DFT results

HSE gives CsBaInThTe5 (Cmc21) a computed band gap of 1.55 eV.
HSE gives Ag2SrSiSe4 (I-42m) a volume per atom of 25.4 A^3/atom.
r2SCAN+U predicts that In4FeCdO8 (F-43m) has a density of 6.66 g/cm3 and an E_hull (compound itself excluded from the hull) of 27 meV/atom.
r²SCAN predicts that hexagonal RuHfP has a net spin moment of 0.00 μ_B/atom.